Computed values

* gas-phase addition of BH3 to WOF4 to form WH(BH2O)F4: ωB97M-V//ωB97X-D3(BJ) (remark: not checked against measurements) reaction enthalpy at 298 K -24.8 kJ/mol, Gibbs energy of reaction at 100 °C and 1 bar 19.0 kJ/mol, Gibbs energy of reaction at 200 °C and 1 bar 31.5 kJ/mol, Gibbs energy of reaction at 300 °C and 1 bar 43.9 kJ/mol, Gibbs energy of reaction at 400 °C and 1 bar 56.3 kJ/mol
* gas-phase ligand exchange MoCp(CO)2(NO) + AlH3 → MoH(CO)2(NO) + AlH2Cp: PW6B95-D3(BJ)//ωB97X-D3(BJ) (remark: not checked against measurements) reaction enthalpy at 298 K 221.4 kJ/mol
* gas-phase reaction cyclo[CH2CH2CH2CHCH] → cyclo[CH2CH2CHCHCH] + H: CCSD(T)//PBE0-D3(BJ) (remark: not checked against measurements) reaction enthalpy at 298 K 352.0 kJ/mol
* gas-phase reaction HfCp2Cl2 + B(OH)(OSiH3)2 → Hf(OB(OSiH3)2)CpCl2 + CpH, second reactant: a molecular model of boron's hydroxyl; surface modeled: silica: PBE0-D3(BJ)//ωB97X-D3(BJ) (remark: not checked against measurements) reaction enthalpy at 298 K 0.2 kJ/mol
* gas-phase reaction SiI3CH2CHCH2 → SiI2CHCHCH2 + HI: optB88-vdW//PBE0-D3(BJ) (remark: not checked against measurements) reaction enthalpy at 298 K 254.6 kJ/mol
* the gas-phase reaction Si(CH3)3(N(CH3)2) + SiH3NHSiH3 → Si(CH3)3(N(SiH3)2) + HN(CH3)2, second reactant: a molecular model of an imide bridge; surface modeled: silicon nitride: ωB97M-V//ωB97X-D3(BJ) (remark: not checked against measurements) reaction enthalpy at 298 K -18.6 kJ/mol, Gibbs energy of reaction at 100 °C and 1 bar -11.5 kJ/mol, Gibbs energy of reaction at 200 °C and 1 bar -10.1 kJ/mol, Gibbs energy of reaction at 300 °C and 1 bar -8.6 kJ/mol, Gibbs energy of reaction at 400 °C and 1 bar -7.2 kJ/mol
* gas-phase reaction SnH3F → SnH2 + HF: ωB97M-V//PBE0-D3(BJ) (remark: not checked against measurements) reaction enthalpy at 298 K 132.2 kJ/mol, Gibbs energy of reaction at 298 K and 1 bar 91 kJ/mol, Gibbs energy of reaction at 500 K and 1 bar 63 kJ/mol, Gibbs energy of reaction at 700 K and 1 bar 35 kJ/mol
* the gas-phase insertion TaCl5 + SiCl2 → Ta(SiCl3)Cl4: ωB97M-V//ωB97X-D3(BJ) (remark: this method missed its lab check on transition metals' reaction enthalpies) reaction enthalpy at 298 K -106.9 kJ/mol, Gibbs energy of reaction at 100 °C and 1 bar -42.5 kJ/mol, Gibbs energy of reaction at 200 °C and 1 bar -24.6 kJ/mol, Gibbs energy of reaction at 300 °C and 1 bar -6.9 kJ/mol, Gibbs energy of reaction at 400 °C and 1 bar 10.7 kJ/mol